Calculated properties

amorphous SiO2 with 4.1 OH per nm², HfCl4 adsorbed on a full inhibitor layer of trimethoxy(phenyl)silane (bound by SiPh(OMe)3 + H* → SiC8H11O2* + CH4O; 2.1 per nm²), less one molecule per cell,, 1.45 nm² cell, gas at 10 Pa by transition-state theory on ωB97M-V//r2SCAN+rVV10 (remark: not checked against measurements; one patch of a glass that a learned potential made; the reference layer relaxed to a lower form; the slab has a lower form; with estimated vibrations) → log10 of the equilibrium fractional coverage by the intact molecule, ignoring reactions (250 °C) -0.1
cubic AlNi (Pm-3m, No. 221), free-standing (100) slab, 0.72 nm thick,, 5 atomic planes, both outermost planes Al, [011] transport at 300 K by r2SCAN (remark: not checked against measurements; a slightly lower magnetic state may exist) → ballistic conductance per width 11.4 G₀/nm, ballistic conductance per cross-sectional area 1.23 ×10¹⁵ S/m², ratio to the bulk's ballistic conductance per area 1.20, ratio to the bulk's conductivity (at the same constant relaxation time) 1.10
N_O in low-density a-InGaZnO4 (4.75 g/cm³), oxygen site, original nearest neighbors: Ga 1.83 Å, In 2.10 Å, In 2.21 Å by HISS (remark: a learned potential made the glass; not checked against measurements, and a related check on crystals missed; a single hole may be bound too weakly; one site in one model) → transition level below conduction band (+1/0) 2.40 eV, transition level below conduction band (0/-1) 0.73 eV, transition level above valence band (+1/0) 1.05 eV, transition level above valence band (0/-1) 2.72 eV
bare Mo(110), reaction C4H11OSi* + H2 → SiMe3(OMe) + H* at a full inhibitor layer of methoxytrimethylsilane (bound by SiMe3(OMe) → SiC4H11O* + ½ H2; 2.6 per nm²), 1.54 nm² cell, gas at 10 Pa by transition-state theory on r2SCAN+rVV10 (remark: this method missed its lab check on layers' densities and losses; a barrierless path may exist; a higher saddle may lie on the way; a lower path may exist; the saddle covers only part of the step) → log10 of the reverse rate constant in s⁻¹ (250 °C) 8.6, log10 of the reaction probability per collision (250 °C) -3.5
hexagonal CdPb3Zr5 (P6_3/mcm, No. 193), cell and coordinates from the r²SCAN meta-GGA by r2SCAN + Boltzmann transport with a constant relaxation time (remark: this method missed its lab check on Hall coefficients for a constant mean free path; so anisotropic that a polycrystal's value can lie far from the mean) → ordinary weak-field Hall coefficient at 295 K (negative if electron-like) (field along a) -5.52 ×10⁻¹⁰ m³/C, ordinary weak-field Hall coefficient at 295 K (negative if electron-like) (field along c) 13.4 ×10⁻¹⁰ m³/C, ordinary weak-field Hall coefficient at 295 K (negative if electron-like) (averaged over directions) 0.774 ×10⁻¹⁰ m³/C
loss of one H atom from adsorbed CH3CH2CH2CH2 to the Pt(111) surface, leaving CH3CH2CH2CH* and H* by optB88-vdW//rev-vdW-DF2 (remark: not checked against measurements) → reaction energy (each species adsorbed separately) 0.15 eV
beta-N4Si3, Al incorporated on the Si sublattice, [defect] = 1×10²⁰ cm⁻³, q = -1, ignoring scattering from mobile carriers by r2SCAN + T-matrix and Boltzmann transport (remark: this method missed its lab check on dopants that give free carriers; the defect's scattering is probably a little low; this method makes the pure crystal's conductivity far too high) → mean phonon-defect scattering rate from the force-constant change alone (2 THz) 0.098 ns⁻¹, mean phonon-defect scattering rate from the force-constant change alone (3 THz) 1.3 ns⁻¹, mean phonon-defect scattering rate from the force-constant change alone (4 THz) 2.0 ns⁻¹, mean phonon-defect scattering rate from the force-constant change alone (6 THz) 15 ns⁻¹, mean phonon-defect scattering rate from the force-constant change alone (8 THz) 49 ns⁻¹, mean phonon-defect scattering rate from the force-constant change alone (12 THz) 57 ns⁻¹
attack of HF(aq) that breaks the Si–N bond of Si(NH2)2F-NHSiH3 (a cluster representing silicon nitride), no further explicit waters, etchant at 1 mol/L, associative path by PBE0-D3(BJ)/SMD//B3LYP-D4 (remark: this method missed its lab check; the change with temperature is unreliable; probably overstates the barrier, as another protonated group would leave first; ωB97M-V's Si-N barriers are far below those from measured etch rates) → log10 of the Eyring rate per bond in s⁻¹ (80 °C, 1 mol/L of etchant) -5.1